Calculated properties

| formula | space group | system | theory | remark | result |
|---|---|---|---|---|---|
| monoclinic hafnium oxide | - | C_O–Ta_Hf complex, charge-state-specific ground-state geometry | HSE | the supercell may bias an open shell's anisotropy; its two charges lie on unlike sites or axes; not checked against measurements | transition level above the valence band top at a hydrostatic volume change of -1.5% (+2/-1) 2.672 eV; transition level above the valence band top at a hydrostatic volume change of +1.5% (+2/-1) 2.655 eV; transition level above the valence band top at -2% biaxial strain in the (001) plane (+2/-1) 2.725 eV; transition level above the valence band top at +2% biaxial strain in the (001) plane (+2/-1) 2.653 eV; transition level above the valence band top at -1% strain under uniaxial stress along [100] (+2/-1) 2.686 eV; transition level above the valence band top at +1% strain under uniaxial stress along [100] (+2/-1) 2.628 eV |
| 4H-SiC | P63mc | vacancy of C next to a vacancy of Si, in its lowest form at each charge | HSE | the spin is unsure; its two charges lie on unlike sites or axes; not checked against measurements | transition level above the valence band top at a hydrostatic volume change of -1.5% (0/-1) 2.016 eV; transition level above the valence band top at a hydrostatic volume change of +1.5% (0/-1) 1.978 eV; transition level above the valence band top at -2% biaxial strain in the (001) plane (0/-1) 1.773 eV; transition level above the valence band top at +2% biaxial strain in the (001) plane (0/-1) 1.966 eV; transition level above the valence band top at -1% strain under uniaxial stress along [100] in the most favourable orientation (0/-1) 1.935 eV; transition level above the valence band top at +1% strain under uniaxial stress along [100] in the most favourable orientation (0/-1) 1.955 eV |